First-principles data

r2SCAN meta-GGA predicts that HfTiMo2Si4 (C2/m) has an enthalpy of formation of -0.39 eV atom⁻¹.
DFT (PBE) gives a (110) slab of dreyerite (BiVO$_{4}$) (5.2 Å film) a surface energy per unit area of 0.35 J/m2.
DFT (PBE) predicts that ZnSiN2 (R3m) (remark: doubtful: it includes the strain energy of another functional's geometry) has an enthalpy of formation of -0.46 eV atom⁻¹.
r2SCAN meta-GGA gives a Fe-on-Zn substitution (FeZn) (next to 3 S and 1 Se) in ordered ZnSe$_{0.5}$S$_{0.5}$ (P3m1, #156) (1 in 16) a calculated largest E$_{g}$ near the Fermi energy of 1.012 eV and a calculated gap between the highest occupied and lowest unoccupied levels of 0.000 eV.
DFT (PBE) gives a C-on-N substitution (CN) in alpha-Li$_{3}$N (under +1% of biaxial strain in the (0001) plane, 1 in 8) an energy of substitution of 3.60 eV.
DFT (PBE) predicts that TaTiCN (P4/mmm, #123) has a DOS within ~0.4 eV of E$_{F}$ of 0.365 states/eV per atom.
PBE+D3(BJ) predicts that a sheet of Sn2Ge2H (with F for the outermost H) has a vacuum work function of 7.10 eV.
DFT (PBE) predicts that the (0001) surface of corundum-type In2O3 (R-3c) (9.8 Å film) has an average nearest-neighbour interatomic distance of 2.103 Å, a slab thickness between the outermost nuclei of 7.573 Å and a minimum interatomic distance of 2.011 Å.
DFT (PBE) gives a Cd-on-In substitution (CdIn) (site 2 of 2) in ScAlIn$_{2}$N$_{4}$ (P2/m, #10) (under -1% of biaxial strain in the (001) plane (on the ordered crystal's own axes), 1 in 8) an energy of substitution of 1.69 eV.
DFT (PBE) predicts that a neutral Se vacancy (VSe) (site 1 of 3) in ordered CdSe$_{0.75}$Te$_{0.25}$ (P3m1, #156) (32-atom cell, from the pure elements) has a defect formation enthalpy ΔH$_{f}$ of 2.69 eV.
r2SCAN meta-GGA predicts that an Y-on-K substitution (YK) in KCuH$_{3}$ (I4/mcm, #140) (1 in 8) has an energy of substitution of -2.27 eV.
DFT-LDA gives a (110) slab of ordered Sn$_{0.5}$Si$_{0.5}$O$_{2}$ (C222$_{1}$, #20) (10.2 Å film) a conduction band minimum below the vacuum level of 6.15 eV.